* As vacancy near the interface of Al₂O₃ on cation-terminated In₀.₅Ga₀.₅As(001), in In₀.₅Ga₀.₅As, 1.9 Å from Al₂O₃/In₀.₅Ga₀.₅As interface 2, lower cation-terminated In₀.₅Ga₀.₅As(001) face, site coordinated by 2 Ga and 2 In: TASK (remark: one site in one model; a metastable level in HSE06; includes a wider rearrangement of the stack; the same calculation in HSE06 missed its lab check) transition level above valence band of In0.5Ga0.5As (+1/0) 0.58 eV, transition level above valence band of In0.5Ga0.5As (0/-1) 0.57 eV